Calculated properties

amorphous InGaZnO4 of low density (5.53 g/cm³), O atom (bonded to 1 In and 2 Ga at 1.87 to 2.11 Å), defect-free, quenched sample 7
functional: DFT (r2SCAN)
remark: such values missed their lab check; a learned potential made the glass
C_Q(¹⁷O): 5.99 MHz
EFG asymmetry parameter η: 0.32

amorphous indium gallium zinc oxide with an atomic ratio of In:Ga:Zn = 2:1:2, O atom (bonded to 1 In and 3 Zn; 3.07 Å from the defect) at an O vacancy holding one H (charge -1; as H on metal; the missing O was bonded to 1 In, 1 Ga and 2 Zn; nearest metals Ga at 1.5 Å, In at 1.9 Å, Zn at 2.2 Å, In at 3.0 Å and In at 3.6 Å)
functional: LAK on r2SCAN geometries
remark: such values missed their lab check; a learned potential made the glass; metals trap two of the electrons, and in HSE06 such forms are almost never as stable as charge +1
C_Q(¹⁷O): -1.41 MHz